DFT results

At the r²SCAN level, the zirconium titanium oxide Zr3TiO (No. 221) shows a density of 6.25 g/cm3, a formation energy ΔEcp relative to the most competing phases of 77 meV per atom, a cohesion energy of 6.08 eV atom⁻¹ and an electronic density of states at the Fermi level N(EF) of 0.80 per eV per atom.
At the r²SCAN level, the calcium gadolinium oxide CaGdO2 (No. 166) shows a density of 6.76 g/cm3, a formation energy ΔEcp relative to the most competing phases of 110 meV per atom, a cohesion energy of 5.99 eV atom⁻¹ and an electronic density of states at the Fermi level N(EF) of 0.27 per eV per atom.
According to r²SCAN, the Zr-In compound Zr5In4 (No. 139) has a density of 7.60 g/cm3, a formation energy ΔEcp relative to the most competing phases of 24 meV per atom, a cohesion energy of 4.61 eV atom⁻¹ and an electronic density of states at the Fermi level N(EF) of 0.72 per eV per atom.
According to r²SCAN, ZnV2O6 (C2/m) has a density of 4.06 g/cm3, a formation energy ΔEcp relative to the most competing phases of 13 meV per atom and a cohesion energy of 5.42 eV atom⁻¹. Experimentally, ZnV2O6 (C2) has a density of 4350 kg/m³.
According to r²SCAN, the hafnium gold carbide Hf3Au2C2 (No. 166) has a density of 14.43 g/cm3, a formation energy ΔEcp relative to the most competing phases of 29 meV per atom, a cohesion energy of 6.73 eV atom⁻¹ and an electronic density of states at the Fermi level N(EF) of 0.26 per eV per atom.
According to r²SCAN, the titanium tin carbide Ti3Sn2C2 (No. 166) has a density of 6.00 g/cm3, a formation energy ΔEcp relative to the most competing phases of 140 meV per atom, a cohesion energy of 5.74 eV atom⁻¹ and an electronic density of states at the Fermi level N(EF) of 0.61 per eV per atom.
According to r²SCAN, the potassium calcium mercury fluoride K2CaHgF6 (No. 146) has a density of 3.94 g/cm3, a formation energy ΔEcp relative to the most competing phases of 46 meV per atom and a cohesion energy of 3.87 eV atom⁻¹.
According to r2SCAN+U, molybdic oxide (No. 159) has a density of 4.79 g/cm3 and a formation energy ΔEcp relative to the most competing phases of 40 meV per atom. In the lab, MoO3 (Pnma) shows a density of 4.7 g/cm³ (given as relative density).
At the r²SCAN level, the cesium bismuth tantalum oxide Cs3Bi2Ta3O12 (No. 12) shows a density of 6.34 g/cm3 and a cohesion energy of 5.64 eV atom⁻¹.
At the r2SCAN+rVV10 level, stannite copper zinc tin sulfide shows a density of 4.66 g/cm3, a formation energy ΔEcp relative to the most competing phases of 6 meV per atom and a cohesion energy of 3.79 eV atom⁻¹. Experiment gives it a density of 4.54 g/cm³ (kesterite, powder, measured density, not X-ray, direct density measurement).
According to r2SCAN+rVV10, CrV2W3O17 (P1) has a density of 5.54 g/cm3 and a cohesion energy of 6.04 eV atom⁻¹.
According to r²SCAN, the U-Pt-Ag compound UPt7Ag2 (No. 12) has a density of 18.21 g/cm3, a formation energy ΔEcp relative to the most competing phases of 25 meV per atom, a cohesion energy of 5.49 eV atom⁻¹ and an electronic density of states at the Fermi level N(EF) of 0.53 per eV per atom.
At the r²SCAN level, Pt8GeB3 (P-3m1) shows a density of 16.37 g/cm3, a formation energy ΔEcp relative to the most competing phases of 142 meV per atom, a cohesion energy of 5.84 eV atom⁻¹ and an electronic density of states at the Fermi level N(EF) of 0.24 per eV per atom.
At the PBEsol level, the calcium palladium antimonide Ca2Pd2Sb (No. 71) shows a density of 6.26 g/cm3, a formation energy ΔEcp relative to the most competing phases of 16 meV per atom and an electronic density of states at the Fermi level N(EF) of 0.27 per eV per atom.
According to r²SCAN, the magnesium protactinium oxide MgPa2O6 (No. 162) has a density of 7.56 g/cm3, a formation energy ΔEcp relative to the most competing phases of 263 meV per atom and a cohesion energy of 6.87 eV atom⁻¹.
At the r²SCAN level, indium antimonate (No. 109) shows a density of 6.78 g/cm3, a formation energy ΔEcp relative to the most competing phases of 39 meV per atom and a cohesion energy of 4.40 eV atom⁻¹. Experimentally, InSbO4 (tetragonal, P42/mnm) has a density of 6.89 g/cm³ (calculated from lattice parameters).